r²SCAN predicts that MoPt (space group Pmma) (at 600 K) has a median speed of heat-carrying phonons along the highest-κ direction of 1.9 km s⁻¹ and a median relaxation time τ of the heat carriers in the direction of maximum thermal conductivity of 5.4 ps. r²SCAN predicts that NbCrSi (space group P-62m) (remark: without LO-TO splitting) has an ω$_{max}$(Γ) of 472 cm⁻¹. r2SCAN+rVV10 predicts that RbSn$_2$Br$_5$ (space group I4/mcm, no. 140) has an energy above hull (E$_{hull}$) of 0.0 meV atom⁻¹, an E$_{coh}$ per atom of 3.06 eV per atom, a ρ of 4.71 g cm⁻³ and a SOC-corrected formation energy of -1.152 eV per atom. r²SCAN gives CaHfO$_3$ (space group I4/mcm, no. 140) (remark: has imaginary modes; without LO-TO splitting) an ω$_{max}$(Γ) of 851 cm⁻¹.